Simulation summary

rev-vdW-DF2 predicts that the band of the C-H stretch of CH3 bonded to Mo and Si (the highest in wavenumber of 3 such; 2 modes per cell) at the reacting site before the step F* + SiMe3* → SiMe3F (earlier: SiMe3F dissociates at its bond to F) on uncovered (110) face of molybdenum (1.1 nm² supercell) (remark: not checked against measurements) has an infrared intensity per cell for polarization perpendicular to the surface of 6.8 km/mol.
r²SCAN on HSE06 geometries predicts that Sc on the Mg site in MgO (charge 0, spin 1/2, about D4h symmetry, nucleus: O with 5 Mg at 2.02 to 2.11 Å and 1 Sc at 2.21 Å, 2.21 Å from the atom with the most spin, mean of 4 alike) (remark: a mean over unlike nuclei or directions; another electronic state than HSE06's; not a gapped ground state in this method) has a C_Q(¹⁷O) of 0.07 MHz and an atomic spin population (Voronoi partitioning) of 0.016 electrons.
a mean-field microkinetic model on RPBE//rev-vdW-DF2 (worse than guessing on published processes) predicts that CoCl₂/SiH₃N(CH₃)₂ thermal ALD of CoSi₂ (CoCl₂ dosed first) on Co/Si-terminated CoSi₂(110) (doses: 10 Pa for 2 s then 100 Pa for 10 s, with 5 s purges) (remark: this model missed its lab check; growth may be false or begin too cold, as the functionals may put it too far downhill; growth from the precursor alone may be false; some by-products' volatility is assumed; saturation is unsure, as dense layers rebuild the surface; no growth of CoSi2; not yet steady) has a net number of Co atoms deposited per unit area per cycle at 100 °C of 0.040 atoms/nm² and a net number of Si atoms deposited per unit area per cycle at 100 °C of 0.00 atoms/nm².
PBEsol ΔSCF on HSE06 geometries predicts that an O atom (bonded to 3 Al at 1.77 to 1.84 Å; 2.6 Å from the defect's centre; 3.8 Å into the amorphous Al2O3 from the other interface) at an O vacancy (charge +2; 5.2 Å into the amorphous Al2O3 from the interface) in a stack of amorphous ZrO2 on amorphous Al2O3 (remark: atoms' shifts narrowly missed their lab check; one small model of the interface; includes a wider rearrangement of the stack; includes this model's interface dipole) has an O 1s XPS peak shift toward higher binding energy from the average position inside the amorphous ZrO₂ before the defect is introduced of 1.27 eV, an initial-state part of ΔE_B(O 1s) w.r.t. the mean E_B of interior sites in amorphous ZrO₂ with the defect absent of -0.01 eV and a final-state contribution to the O 1s core-level shift relative to the mean line inside defect-free amorphous ZrO₂ of 1.28 eV.
HSE06 gives an In atom (bonded to 4 O at 2.03 to 2.17 Å; 3.5 Å from the defect's centre; 1.0 Å into the amorphous InGaZnO4 from the interface) at an O vacancy with 2 N in place of 2 O beside it (charge +6; 4.0 Å into the amorphous InGaZnO4 from the interface) in a stack of atomistic model 2 of the all-amorphous SiO₂-on-InGaZnO₄ stack (remark: one small model of the interface; includes a wider rearrangement of the stack; an unsure alignment; atoms move off their sites; the defect has rebonded away from its first site) an IAO partial charge on In in the ground state of 1.33 e.
r²SCAN+rVV10 predicts that aniline adsorbed on bare 4H-SiC(11-20) (coverage 0.93 × 10¹⁴ cm⁻², molecular state) has a surface deformation energy of 2.01 eV, an adsorbate distortion energy of 8.46 eV, an adsorbate-surface interaction energy relative to the deformed fragments of -14.98 eV and a nonlocal dispersion contribution to the adsorption energy of -0.66 eV.
HSE06 ΔSCF on r²SCAN geometries predicts that a Ga atom (neighbours O at 1.82, 1.84, 1.86 and 1.89 Å; nearest metal Zn at 2.94 Å) in amorphous In-Ga-Zn oxide (In:Ga:Zn = 2:1:3) (defect-free, quenched sample 3) (remark: not checked against measurements; a learned potential made the glass) has a Ga 2p core-level binding energy shift relative to the Ga average in the defect-free film of 0.33 eV.
r2SCAN predicts that C on the Al site paired with La on the Al site in alpha-Al₂O₃ in R3̄c, no. 167 (charge -1, C1 symmetry, local vibrational mode: the 2nd highest of 2, an asymmetric O-C-O stretch) (remark: its lab check passed, but had no case like this) has a harmonic vibrational frequency of 1035 1/cm and a harmonic frequency with ¹³C substituted for ¹²C at the defect C atom of 1014 1/cm.
r2SCAN predicts that a B substitutional paired with a Pt substitutional in Si (total magnetic moment 1 μB for q = 0 and 0 μB for q = -1) (remark: such values missed their lab check) has a lattice relaxation energy in charge state 0, starting from the relaxed structure of charge state -1 of 0.08 eV, a Huang–Rhys factor on the q = 0 potential energy surface, starting from the q = -1 structure of 3.5, an effective phonon frequency ħΩ for charge state 0 in the 0/-1 configuration coordinate diagram of 22 meV, a lattice relaxation energy in charge state -1, starting from the relaxed structure of charge state 0 of 0.08 eV, a Huang–Rhys factor on the q = -1 potential energy surface, starting from the q = 0 structure of 3.6 and an effective phonon frequency ħΩ for charge state -1 in the 0/-1 configuration coordinate diagram of 22 meV.
PBEsol predicts that wurtzite Al0.67Sc0.33N with Mg on 2.08% of the cation sites and Si on 2.08% of the cation sites (stress-free, one quasi-random Al30Sc16SiMgN48 cell, single domain) (remark: the same calculation in r2SCAN+rVV10 missed its lab check) has a 33 component of the piezoelectric strain tensor d of 29.3 pm/V, a 31 component of the piezoelectric strain tensor d of -10.5 pm/V, a 15 component of the piezoelectric strain tensor d of -2.6 pm/V and an effective thin-film piezoelectric constant d33,f, clamped in plane, along c of 14.42 pm/V.
r²SCAN+rVV10 predicts that a surface N atom (bonded to H and Si, and to V of the adsorbate; donating an H bond to N; level with the adsorbate-free surface's top heavy atom) beside the adsorbed product of the step N-H* + VOCl3 → N-VOCl2* + HCl on β-Si₃N₄(0001) (6.0 NH₂/nm², 6.0 NH/nm²) (adsorbed at a surface density of 0.67 × 10¹⁴ per cm²) (remark: the product may have lower forms) has a bond distance R(N–H) of 1.05 Å, a bond distance R(N–Si) of 1.76 Å, a N–V bond length to the adsorbate of 1.77 Å and a H-bond distance between its own H and the accepting N atom of 1.79 Å.
binary-encounter-Bethe (BEB) theory on G0W0 levels//ωB97X-D3(BJ) gives gaseous NClBr (name: bromochloronitrogen) (remark: not checked against measurements) an electron-impact ionization rate constant (Maxwellian EEDF, T_e = 2 eV) of 2e-16 m³/s, an electron-impact ionization rate constant (Maxwellian EEDF, T_e = 3 eV) of 1.8e-15 m³/s, an electron-impact ionization rate constant (Maxwellian EEDF, T_e = 5 eV) of 1.3e-14 m³/s and an electron-impact ionization rate constant (Maxwellian EEDF, T_e = 10 eV) of 6.5e-14 m³/s.
PBEsol on HSE06 geometries gives Ca on the Al site in AlN (charge +1, spin 1, about Cs symmetry, nucleus: N with 3 Al at 1.91 to 1.94 Å and 1 Ca at 2.23 Å, with the most spin, mean of 2 alike) an isotropic hyperfine parameter A_iso of ¹⁴N of 6.86 MHz, a ¹⁴N dipolar HFCC A_dip (A∥ = A_iso + 2A_dip) of 12.2 MHz, a ¹⁴N NQCC of 3.18 MHz and an atomic spin population (Voronoi partitioning) of 0.521 electrons.
r2SCAN gives the V_Ti–He complex in Si₂Ti in Cmcm, no. 63 (He coordinated by 10 Si) a nearest He–Si separation of 2.48 Å and a He offset from the closest perfect-lattice Ti position (a vacancy) of 0.08 Å.
HISS predicts that Ca on the Ga site paired with an O monovacancy in β-Ga₂O₃ (6 O around the Ga site (mean 2.00 Å) and 3 Ga around the O site (mean 1.87 Å), M = 1 μ_B for charge 0, 0 μ_B for charge -1, charge 0 in its metastable form) (remark: one charge is never the lowest (negative U); such values missed their lab check) has a lattice relaxation energy in charge state 0, starting from the relaxed structure of charge state -1 of 1.49 eV, a Huang–Rhys factor on the q = 0 potential energy surface, starting from the q = -1 structure of 53, an effective phonon frequency ħΩ for charge state 0 in the 0/-1 configuration coordinate diagram of 24 meV, a lattice relaxation energy in charge state -1, starting from the relaxed structure of charge state 0 of 1.66 eV, a Huang–Rhys factor on the q = -1 potential energy surface, starting from the q = 0 structure of 47 and an effective phonon frequency ħΩ for charge state -1 in the 0/-1 configuration coordinate diagram of 31 meV.
HSE06 predicts that N on the O site paired with an Y monovacancy in cubic O₃Y₂ in Ia3̄, no. 206 (charge -3, spin 1/2, on the Y site with 6 O at a mean 2.28 Å, about C1 symmetry, nucleus: O with 4 Y at 2.22 to 2.38 Å, 2.89 Å from the atom with the most spin) has a smallest-magnitude principal value of the ¹⁷O hyperfine tensor of -2.10 MHz, a ¹⁷O A-tensor eigenvalue of intermediate magnitude of -2.18 MHz, a ¹⁷O A-tensor eigenvalue of largest magnitude of -12.0 MHz and a core contribution to the ¹⁷O Fermi contact term of 2.49 MHz.
rev-vdW-DF2 predicts that the band of the antisymmetric C-H stretch of CH3 bonded to N (the higher in wavenumber of 2 such; 4 modes per cell) at the reacting site after the step O-SiMe3* + SiH(NMe2)3 → O-SiH(NMe2)2* + SiMe3(NMe2) (earlier: SiMe3(NMe2) binds at O-H and loses NMe2 as HNMe2) on α-cristobalite SiO2(101) with 4.9 single silanols per nm² (1.6 nm² cell) (remark: such values missed their lab check in r2SCAN+rVV10; the product may have lower forms) has a harmonic band position averaged over modes with intensities as weights of 3020 1/cm.
TASK on r²SCAN geometries gives MgZnO₂, Pmc2₁ phase, with 6.25% of Mg replaced by Zr (1.3 × 10^21 cm^-3) (neutral dopants arranged periodically in an ordered alloy, fixed undoped r2SCAN cell, without spin-orbit interaction) (remark: not checked against measurements) a v_doped/v_undoped (band velocity at the Fermi surface, supercell folding corrected) of 0.98, an unfolded spectral weight at the Fermi level of 90 %, a fraction of the band's weight on zirconium at the Fermi surface of 3.5 % and a band weight on replaced host atom (undoped, at FS) of 0.4 %.
PBE0-D3(BJ)/SMD//B3LYP-D4 predicts that the reaction of HF with SiF₃–OSi(OH)₃ (model compound for SiO₂) that cleaves the Si–O linkage in aqueous solution (no further explicit solvent waters, etchant at 1 M, associative pathway) (remark: this method missed its lab check; the change with temperature is unreliable) has a log10 of the Eyring rate constant per bond (s⁻¹) at 80 °C and 1 M etchant of -3.0.
HSE06 predicts that Ir on the Sc site in ordered Sc₀.₁₂₅Al₀.₈₇₅N in Cm, no. 8 (ordered alloy) has a d_min(Ir–N), q = +2 of 1.90 Å, an Ir displacement from the ideal lattice site, charge state +2 of 0.12 Å, a d_min(Ir–N), q = +1 of 1.94 Å, an Ir displacement from the ideal lattice site, charge state +1 of 0.16 Å, a d_min(Ir–N), q = 0 of 2.03 Å and an Ir displacement from the ideal lattice site, charge state 0 of 0.09 Å.
r2SCAN predicts that Nb migration by the vacancy mechanism in CuAl2 in I4/mcm (on Al's site, paired with a vacancy of Al) has a net Bader charge of the Nb atom in the transition state of 0.55 e, a transition-state niobium magnetic moment of 0 Bohr magnetons, a defect relaxation volume in the saddle-point configuration of -4.2 Å³, a d_min(Nb-Cu) at the TS of 2.51 Å and a d_min(Nb-Al) at the TS of 2.78 Å.
DD-PBE0 on HSE06 geometries gives a Ge substitutional paired with an O substitutional in cubic diamond (C) (charge -1, spin 1/2, about C1 symmetry, nucleus: C with 3 C at 1.48 to 1.49 Å, with the most spin) an isotropic ¹³C hyperfine coupling constant of 149 MHz, a dipolar part of the ¹³C hyperfine interaction, (A∥ − A_iso)/2 of 71.7 MHz and an atomic spin population (Voronoi partitioning) of 0.599 electrons.
r2SCAN gives an O atom (bonded to 1 Ga and 2 Zn; 2.96 Å from the defect) at interstitial H (charge -1; as H on metal; nearest metals Zn at 1.7 Å, Zn at 2.0 Å, Zn at 2.4 Å, Zn at 2.5 Å and Zn at 2.9 Å) in non-crystalline Ga-Zn oxide of metal composition Ga:Zn = 1:5 (remark: not checked against measurements; a learned potential made the glass; usually not the lowest form at this charge; without the cell's charged background, about 0.2 eV higher per unit of positive charge; with the core hole its sign may differ) an O 1s XPS binding energy shift (initial-state approximation) referenced to the mean of all O sites in the defect-free film of -0.21 eV and an initial-state oxygen 1s core-electron binding energy minus that of the same atom without the defect of -0.11 eV.
r²SCAN+rVV10 gives a surface O atom (bonded to Ru, and to Si of the adsorbate; 0.7 Å above the adsorbate-free surface's top heavy atom) beside intact adsorbed SiH2(NMe2)2 on O-precovered Ru(0001) (0.25 ML, hcp sites, 2×2) (adsorbed at a surface density of 0.99 × 10¹⁴ per cm²) (remark: at best metastable, as a reacted form is lower; a bond of the surface opens) a bond distance R(O–Ru) of 1.99 Å and an O–Si bond length to the adsorbate of 1.65 Å.